Simulation summary

[SevenNet-l3i5 (machine-learned potential)] Fe4Pt3Ni (I4/mmm): formation energy per atom = -0.22 eV atom⁻¹
[r²SCAN] AlIn4Sb4As (R3m): formation energy per atom = -0.26 eV atom⁻¹
[GGA-PBEsol] InPt2Lu2 (P4/mbm): formation energy per atom = -1.06 eV atom⁻¹
[HSE06+D3(BJ)] CH7Ga3O (P-1) (remark: doubtful: it includes the strain energy of another functional's geometry): formation energy per atom = 0.14 eV atom⁻¹